Simulation summary

We ran r2SCAN+U+rVV10 on HgNi2I6 (P-31m, No. 162) and found that its V/N is 32.3 Å^3/atom.
We ran HSE06 on NaCuGa2Se4 (I-4, No. 82) and found that its theoretical electronic band gap is 1.80 eV.
We ran r2SCAN on Zr3Co2Rh (P4/mmm, No. 123) and found that its ω_p is 4.20 eV, its Fermi velocity v_F (rms) is 4.31 ×10⁵ m/s, its product of resistivity and mean free path is 12.8 ×10⁻¹⁶ Ω m², its minimum plasma frequency is 3.15 eV, its highest plasma frequency ω_p in any direction is 4.64 eV and its electrical resistivity times electron mean free path (ρ·λ) for transport along the best axis is 10.7 ×10⁻¹⁶ Ω m².
We ran r2SCAN+rVV10 on K2MnP2S7 (P-1, No. 2) and found that its electron mass 5° off the a-axis is 0.90 m0 and its electron effective mass at 16° from the normal to the ac plane is 4.7 m0.
We ran r2SCAN on CaMgSc4O8 (R3m, No. 160) and found that its average Bader volume of Ca is 10.6 Å³, its average Bader volume of Mg is 5.7 Å³, its average Bader volume of Sc is 8.8 Å³ and its average Bader volume of O is 15.5 Å³.
We ran r2SCAN+rVV10 on C10H18N2O6 (P21, No. 4) and found that its number of electrons in occupied 2p states per C atom is 2.6, its barycentre of the filled part of the C 2p band referenced to the valence band edge E_v is -4.68 eV, its number of electrons in occupied 1s states per H atom is 0.6, its barycentre of the filled part of the H 1s band referenced to the valence band edge E_v is -5.45 eV, its number of electrons in occupied 2p states per O atom is 4.7 and its barycentre of the filled part of the O 2p band referenced to the valence band edge E_v is -2.75 eV.
When C4H8AgN3S (P21/m) is calculated with r2SCAN+rVV10, the avg. Bader charge (Ag) is 0.49 e, the avg. Bader charge (C) is 0.61 e, the avg. Bader charge (N) is -1.36 e, the avg. Bader charge (H) is 0.16 e and the avg. Bader charge (S) is -0.15 e.
When Sr2IrIn2 (C2/m, No. 12) is calculated with r2SCAN, the elastic stiffness C46 is 3.0 GPa.
When VFe4Ga (C2/m, No. 12) is calculated with r2SCAN, the ω_p is 3.68 eV, the Fermi velocity v_F (rms) is 3.29 ×10⁵ m/s, the product of resistivity and mean free path is 14.0 ×10⁻¹⁶ Ω m², the minimum plasma frequency is 3.28 eV, the highest plasma frequency ω_p in any direction is 4.05 eV and the electrical resistivity times electron mean free path (ρ·λ) for transport along the best axis is 12.4 ×10⁻¹⁶ Ω m².
We ran r2SCAN on Na3U3TaN8 (R-3m, No. 166) and found that its hole eff. mass (ab plane) is 42 m0 and its m*_h,∥c is 30 m0.
When Na3Tl3NiBr8 (R-3m, No. 166) is calculated with r2SCAN+U+rVV10, the conduction-band effective mass parallel to the ab plane is 5.2 m0 and the conduction-band effective mass along c is 4.9 m0.
We ran r2SCAN on Rb4Sr3UO8 (R-3m, No. 166) and found that its hole eff. mass (ab plane) is 1.9 m0 and its m*_h,∥c is 2.4 m0.
When Li10Zn3Ge4O16 (P1) is calculated with r2SCAN shifted to the HSE06 gap, the n(589 nm) at 20° from the b axis is 1.70, the principal refractive index at 589 nm (axis inclined 13° to c) is 1.71 and the refractive index at 589 nm for light polarized at 24° to a is 1.72.
When La4Co2Ag5 (P2/m, No. 10) is calculated with r2SCAN, the ω_p is 2.58 eV, the Fermi velocity v_F (rms) is 2.91 ×10⁵ m/s, the product of resistivity and mean free path is 24.3 ×10⁻¹⁶ Ω m², the minimum plasma frequency is 2.21 eV, the highest plasma frequency ω_p in any direction is 2.96 eV and the electrical resistivity times electron mean free path (ρ·λ) for transport along the best axis is 19.6 ×10⁻¹⁶ Ω m².
We ran HSE06 on TlUWO6 (Imma, No. 74) and found that its theoretical electronic band gap is 2.58 eV.
We ran r2SCAN+rVV10 on TlIn2UBr8 (P2/m, No. 10) and found that its V/N is 36.3 Å^3/atom.
We ran r2SCAN on CrPaS4 (C2/c, No. 15) and found that its net spin moment is 0.50 μ_B/atom.
We ran r2SCAN on Ba2Mg3In5 (P-4m2, No. 115) and found that its Mg–In nearest-neighbor distance is 2.87 Å, its Mg–Mg nearest-neighbor distance is 2.98 Å, its In–In nearest-neighbor distance is 3.00 Å and its Ba–In nearest-neighbor distance is 3.68 Å.
We ran r2SCAN on ZrRhZn2 (Pmmn, No. 59) and found that its number of electrons in occupied 4d states per Zr atom is 3.5, its occupied Zr 4d band centre relative to E_F is -2.38 eV, its number of electrons in occupied 4d states per Rh atom is 8.5, its occupied Rh 4d band centre relative to E_F is -2.62 eV, its number of electrons in occupied 3d states per Zn atom is 9.9 and its occupied Zn 3d band centre relative to E_F is -7.45 eV.
When KAu2PuBr8 (P-1) is calculated with r2SCAN+rVV10, the ΔE_f is -0.98 eV/atom.
When LaIn6Sn (Cmmm) is calculated with r2SCAN, the N(E_F) with SOC is 0.52 per eV per atom.
When Ba5RhIn (C2/c, No. 15) is calculated with r2SCAN (remark: elastically unstable), the mass density is 4.45 g cm⁻³.
When K2Ag2NpS4 (C2/m) is calculated with r2SCAN, the electron mass parallel to the b-axis is 4.6 m0, the m_e* (9° from a*) is 9.4 m0 and the conduction-band effective mass at 9° from the c axis is 31 m0.
When AgTaS3 (Cmcm) is calculated with r2SCAN, the elastic stiffness C11 is 188 GPa, the elastic stiffness C12 is 41.6 GPa, the elastic stiffness C13 is 52.2 GPa, the elastic stiffness C22 is 116 GPa, the elastic stiffness C23 is 74.9 GPa and the elastic stiffness C33 is 239 GPa.
When CaLa2FeO6 (P-1) is calculated with HSE06, the theoretical E_g^dir is 3.25 eV.
We ran r2SCAN on PtInSi (P4/nmm, No. 129) and found that its ε″ (interband, 3 eV) is 12 and its ε″ (interband, 5 eV) is 6.4.
When La5Ga2Sb (I4/mcm, No. 140) is calculated with r2SCAN, the La 5d partial density of states at the Fermi level per eV per La atom is 0.96, the La 4f partial density of states at the Fermi level per eV per La atom is 0.085, the Ga 4s partial density of states at the Fermi level per eV per Ga atom is 0.011, the Ga 4p partial density of states at the Fermi level per eV per Ga atom is 0.23, the Sb 5s partial density of states at the Fermi level per eV per Sb atom is 0.010 and the Sb 5p partial density of states at the Fermi level per eV per Sb atom is 0.096.
We ran r2SCAN on Ru-99 Moessbauer spectrometry of MgCoRuO6 (P-31c, No. 163) and found that its Ru IS vs. Ru metal is 0.39 mm/s, its quadrupolar coupling constant at the Ru nucleus is 0.33 mm/s, its principal EFG component V_zz at the Ru site is 4.22 ×10²¹ V/m² and its quadrupole asymmetry parameter for ruthenium is 0.00.
When PdGa5 (I4/mcm, No. 140) is calculated with r2SCAN, the Pd–Ga nearest-neighbor distance is 2.48 Å and the Ga–Ga nearest-neighbor distance is 2.64 Å.
We ran HSE06 on TlBr2F (C2/m) and found that its theoretical E_g^dir is 2.73 eV, its theoretical band gap including spin-orbit coupling is 2.52 eV and its theoretical SOC-corrected minimum direct gap is 2.68 eV.
We ran r2SCAN on Rh2AuBe3 (P4/mmm, No. 123) and found that its avg. Bader charge (Rh) is -1.89 e, its avg. Bader charge (Au) is -0.96 e and its avg. Bader charge (Be) is 1.58 e.
When CaY12Ni6 (Im-3) is calculated with r2SCAN, the ω_p is 1.29 eV, the Fermi velocity v_F (rms) is 1.33 ×10⁵ m/s, the product of resistivity and mean free path is 41.8 ×10⁻¹⁶ Ω m² and the degree of spin polarization of the current is 13 %.